Simulation summary

Formula & Symmetry & System & Theory & Remark & Result \\
\hline
α-quartz SiO$_{2}$(0001) with 9.7 geminal silanols per nm² plus 2.8 HF per nm² & - & one impact of a neutral 50 eV Ar atom, incident along the normal, on a line that passes 1.49 Å from H 2.4 Å above the top and 1.65 Å from O 1.6 Å above the top, slab at 0 K, depths below the host's highest atom, negative above it & r²SCAN molecular dynamics & the total energy wasn't well conserved; one trajectory, not a mean & kinetic energy of the projectile at t = 0.8 fs 50.03 eV; kinetic energy of the projectile at t = 5 fs 50.01 eV; kinetic energy of the projectile at t = 9.2 fs 49.69 eV; kinetic energy of the projectile at t = 13.4 fs 48.14 eV; kinetic energy of the projectile at t = 17.6 fs 44.69 eV; kinetic energy of the projectile at t = 22 fs 40.31 eV \\
amorphous gallium zinc oxide with an atomic Ga:Zn ratio of 1:5 & - & O atom (bonded to 1 Ga and 3 Zn; 3.68 Å from the defect) at interstitial H (charge +1; as a hydroxyl; nearest metals Zn at 2.4 Å, Zn at 2.5 Å, Zn at 2.5 Å, Zn at 2.6 Å and Zn at 2.8 Å) & LAK on r²SCAN geometries & such values missed their lab check; a learned potential made the glass; includes a lasting rearrangement of the glass & NQCC C_Q for ¹⁷O 1.69 MHz \\
amorphous In-Ga oxide (In:Ga = 2:1) & - & O atom (bonded to 4 In; 3.34 Å from the defect) at interstitial H (charge +1; as a hydroxyl; nearest metals In at 2.5 Å, Ga at 2.6 Å, In at 2.6 Å, Ga at 2.8 Å and In at 2.8 Å) & DFT (r2SCAN) & such values missed their lab check; a learned potential made the glass & NQCC C_Q for ¹⁷O 2.72 MHz; asymmetry η$_{Q}$ of the quadrupole coupling tensor 0.18 \\
α-alumina & R$\bar{3}$c, no. 167 & germanium-germanium pair ($\mathrm{Ge_{Al}}$–$\mathrm{Ge_{Al}}$), charge +1, spin 1/2, about C3 symmetry, nucleus: Ge with 6 O at 1.87 to 1.94 Å, part of the defect, 2.84 Å from the atom with the most spin & DD-PBE0 on HSE06 geometries & this charge is never the stable one & germanium-73 quadrupole coupling constant (QCC) -7.38 MHz; spin density integrated over the atom's Voronoi cell -0.002 electrons \\
titanium silicon carbide & P6$_{3}$/mmc, no. 194 & rhodium-for-carbon substitution ($\mathrm{Rh_{C}}$) & optB86b-vdW on r²SCAN geometries & not checked against measurements & heat of solution of rhodium (references: bulk Rh, diamond-phase carbon) 4.87 eV \\
reaction of H$_{3}$PO$_{4}$ with SiF$_{3}$–OSiH$_{3}$ (model compound for SiO$_{2}$) that cleaves the Si–O linkage in aqueous solution & - & associative attack at 1 molar etchant, with 4 more water molecules included explicitly & ωB97M-V/SMD//B3LYP-D4 & this method missed its lab check; in ωB97M-V/SMD it lies below a neighboring minimum, so is no barrier from that side & TS3 free energy referenced to the free reactants (H transfer, 25 °C) 12.9 kJ/mol \\
O interstitial near the amorphous HfO$_{2}$/amorphous In$_{3}$GaZn$_{2}$O$_{8}$ interface & - & 4.3 Å into the amorphous In$_{3}$GaZn$_{2}$O$_{8}$ layer from interface #2, charge-+2 geometry bonded to 1 In + 2 O, charge--2 geometry bonded to 3 In + 1 Zn & HISS & one site in one model; a metastable level in HSE06; includes a wider rearrangement of the stack; not converged with the cell's size; the same calculation in HSE06 missed its lab check & (-1/-2) charge transition level above the VBM of amorphous In$_{3}$GaZn$_{2}$O$_{8}$ 1.29 eV \\
amorphous indium gallium oxide with an atomic In:Ga ratio of 1:1 & - & In atom (bonded to 5 O at 2.09 to 2.21 Å), quenched structure 5, no defects & r²SCAN with semicore states & such values missed their lab check, which had only other elements; a learned potential made the glass & ¹¹⁵In quadrupolar coupling constant C_Q 102 MHz \\
one manganese atom on an unsupported InSe monolayer with one selenium vacancy on the upper side & - & at the transition state for crossing the sheet & r²SCAN+rVV10 & - & h above the central plane of the sheet -0.45 Å; net Bader charge of Mn 0.75 e; Hirshfeld spin population of Mn, N↑ − N↓ 4.28 μB; N↑ − N↓ 5 μB; shortest Mn-Se distance 2.62 Å \\
hydroxylated monoclinic HfO2(-111), with 2.3 terminal OH, 2.3 bridging OH and 2.3 H2O per nm² & - & C atom (bonded to 3 H and C; C-C 1.48 Å) of intact adsorbed acetylacetone (enol), coverage 0.76 per nm² & r²SCAN on r²SCAN+rVV10 geometries & at best metastable, as a reacted form is lower & Bader atomic charge q(C) in the electronic ground state 0.04 e; C Bader charge (core-hole state, incl. hole charge) -1.12 e; core-hole-induced increase in the adsorbate's Bader electron count (overestimates CT) 0.09 \\
H$_{3}$PO$_{4}$ attack on a Ge(OH)$_{3}$-OSiH$_{3}$ cluster representing oxidized SiGe with Ge–O bond rupture in aqueous medium & - & associative attack at 1 molar etchant, with 2 more water molecules included explicitly & ωB97M-V/C-PCM//B3LYP-D4 & this method missed its lab check & ΔG‡ at 25 °C (maximum rise in G from the reactants or any prior minimum) 41.3 kJ/mol; base-10 logarithm of the per-bond Eyring rate in s⁻¹ at 25 °C and an etchant concentration of 1 mol L⁻¹ 5.6 \\
Si DB with Si_2O backbonding near the HfO$_{2}$/Si(001) interface & - & 0.4 Å into the Si from interface 1, the upper (001) face of Si against HfO2, total charge +1, reaction: Si-H → bare Si + H in a nearby bond & r²SCAN + transition-state theory with a kT/h prefactor & one path at one site in one model; the same calculation in HSE06 missed its lab check & log10 of the ZPE-corrected reverse rate constant in s⁻¹ at 125 °C 2.9; log10 of the ZPE-corrected reverse rate constant in s⁻¹ at 400 °C 7.2 \\
reaction of NH$_{3}$ with MoO$_{2}$(OH)–OMoO$_{2}$OH (model compound for MoO$_{3}$) that cleaves the Mo–O linkage in aqueous solution & - & 3 additional explicit water molecules, 1 M etchant, pathway in which the metal first binds the incoming group & r²SCAN-D4/SMD//B3LYP-D4 & this method missed its lab check; B3LYP-D4 and ωB97M-V disagree, so the saddle may be misplaced; the metal has fewer neighbors than in many solids, so may react far more easily than its film; the metal may hold too few waters; ωB97M-V's barriers on metals are below measured ones; forms with a further bridge, which can be much lower, were left out & base-10 logarithm of the per-bond Eyring rate in s⁻¹ at 25 °C and an etchant concentration of 1 mol L⁻¹ -1.2 \\
amorphous gallium zinc oxide with an atomic Ga:Zn ratio of 1:1 & - & O atom (bonded to 3 Ga and 1 Zn; 2.93 Å from the defect) at an O vacancy holding one H (charge +1; as H on metal; the missing O was bonded to 2 Ga and 1 Zn; nearest metals Ga at 1.8 Å, Ga at 2.7 Å, Zn at 3.0 Å, Zn at 3.5 Å and Ga at 3.6 Å) & LAK on r²SCAN geometries & such values missed their lab check; a learned potential made the glass & NQCC C_Q for ¹⁷O 3.16 MHz \\
non-crystalline Ga$_{2}$O$_{3}$ & - & Ga atom (bonded to 4 O; 3.99 Å from the defect) at interstitial H (charge +1; as a hydroxyl; nearest metals Ga at 2.3 Å, Ga at 2.6 Å, Ga at 2.7 Å, Ga at 2.7 Å and Ga at 2.9 Å) & DFT (r2SCAN) & not checked against measurements; a learned potential made the glass; without the cell's charged background, about 0.2 eV higher per unit of positive charge; with the core hole its sign may differ & Ga 1s BE shift (initial state only) vs. mean Ga BE of the defect-free film 0.08 eV; defect-induced initial-state shift in the Ga 1s binding energy of the same atom 0.19 eV \\
CH$_{3}$N(ads) → CH$_{2}$N(ads) + H(ads) on NiSi(010) (Ni/Si termination, b < a < c) & - & - & optB88-vdW//rev-vdW-DF2 & the same calculation in rev-vdW-DF2 missed its lab check; the barrier may be too low, as DFT didn't follow the whole path & E$_{TS}$ − E$_{IS}$, with the adsorbed reactant as initial state 1.31 eV \\
reaction Hf(NH2)Cp2* → Hf(NH2)(Cp)* + (Cp)* on Hf/N-terminated HfN(100) & - & - & harmonic transition-state theory on RPBE//rev-vdW-DF2 & - & 200 °C forward rate constant, log10(k/s⁻¹) 12.6; 300 °C forward rate constant, log10(k/s⁻¹) 12.7; 400 °C forward rate constant, log10(k/s⁻¹) 12.7; common logarithm of the rate constant of the back reaction in s⁻¹ per site, at 300 °C and unit coverages 5.8 \\
MFM capacitor at 0 V (ferroelectric: tetragonal P4mm PbTiO$_{3}$ (001), both electrodes: Pt (001)) & - & 17 cation planes thick, ending in PbO, fcc Pt strained to fit the film, abrupt single-domain model, with Ba in place of all the outermost cations at its top interface, polarized away from the top interface, at the interface that the polarization points toward & r²SCAN+rVV10 & not checked against measurements & interface distance d from the film's terminal cations to the electrode's first atomic layer 2.68 Å; electrode rumpling (first atomic layer) 0.04 Å; Bader charge summed over the near half of the electrode, per interface area -2.04 e/nm²; average net Bader charge of the outermost O in the film -1.16 e; largest outward offset of the film's O from its terminal cation layer -0.44 Å \\
amorphous indium gallium zinc oxide with an atomic ratio of In:Ga:Zn = 1:3:6 & - & O atom (bonded to 1 In, 2 Ga and 1 Zn; 3.71 Å from the defect) at two interstitial H from a split H2 (charge 0; as one H on metal and a hydroxyl; the metals nearest to either H are Zn at 1.7 Å, Zn at 1.8 Å, Ga at 2.3 Å, Zn at 2.5 Å and In at 2.7 Å) & LAK on r²SCAN geometries & such values missed their lab check; a learned potential made the glass & NQCC C_Q for ¹⁷O -2.20 MHz \\
zinc-blende gallium arsenide & F$\bar{4}$3m, no. 216 & zinc-lithium pair ($\mathrm{Zn_{Ga}}$–$\mathrm{Li_{i}}$), global-minimum configuration found for each charge state & hybrid DFT (HSE06) & - & P$_{min}$ (q = 0), lowest principal value of the elastic dipole tensor P$_{ij}$ (P > 0 for expansion) 3.1 eV; median of the three elastic dipole tensor eigenvalues for the defect with charge 0 (positive when the crystal tends to expand) 3.1 eV; P$_{1}$ in the 0 charge state (elastic dipole principal values ordered P$_{1}$ ≥ P$_{2}$ ≥ P$_{3}$, positive for dilatation of the crystal) 3.3 eV \\
gaseous InCp2 & - & name: bis(cyclopentadienyl)indium & ωB97M-V//ωB97X-D3(BJ) & not checked against measurements & adiabatic electron affinity E$_{ea}$ 2.96 eV \\
wurtzite CdS (P63mc) with Ga on 2.78% of the Cd sites (5.5×10²⁰ cm⁻³) & - & periodic array of neutral dopants, at the undoped r2SCAN+rVV10 lattice, no spin-orbit coupling & DFT (r2SCAN) & not checked against measurements & host-core-aligned shift of the valence band maximum (VBM) with doping -0.035 eV; unfolded spectral weight of the valence band maximum 94 %; proportion of the VBM wavefunction residing on Ga 0.1 %; energy shift of the bottom of the conduction band on doping, with the cores of the host atoms lined up -0.108 eV; CBM spectral weight 96 %; Ga contribution to the conduction band minimum 3.8 % \\
Ge dangling bond bonded to two Si atoms and one Ge atom near the interface between SiO$_{2}$ and fully relaxed Si$_{0.75}$Ge$_{0.25}$(001) & - & 1.4 Å into the Si0.75Ge0.25 from interface 1, total charge 0, reaction: Ge• + H2O → Ge-OH + H & hybrid DFT (HSE06) & one path at one site in one model; the bonds that change differ from those named; the released atom ends up bonded, not free; not checked against measurements & energy of the initial state with respect to the neutral dangling bond plus free H$_{2}$O 0.30 eV \\
interstitial O near the Al$_{2}$O$_{3}$/As-terminated In$_{0.5}$Ga$_{0.5}$As(001) interface & - & 0.4 Å into the In0.5Ga0.5As from interface 1, the upper As-terminated (001) face of In0.5Ga0.5As against Al2O3, bonded to 3 Al at charge 0, bonded to 3 Al at charge -2 & TASK & one site in one model; shallow levels aren't counted; the defect moves or rebonds away from this site; its depth differs with its charge & thermodynamically stable charge state for E$_{F}$ at the In$_{0.5}$Ga$_{0.5}$As valence band maximum -1 e; q(E$_{F}$ = E$_{CBM}$), In$_{0.5}$Ga$_{0.5}$As -2 e \\